Calculated properties

Crystal; Space group; System; Method; Remark; ΔE_sub [eV]
Au1 K1 Se1; Cmcm; Hg replacing Au (Hg_{Au}), 1 of 8 replaced; PET-OMat-S (machine-learned potential); doubtful: it relaxed to a cell whose proportions differ from the given one's by over 8%; 0.91